Q: What does optPBE-vdW give for ordered Hf0.5Zr0.5SnSe2Te2 (C2/m, No. 12) (remark: doubtful: it includes the strain energy of another functional's geometry)?
A: The mixing energy relative to HfSnSe2Te2 and ZrSnSe2Te2 in the P-3m1 structure is 0.219 meV atom⁻¹.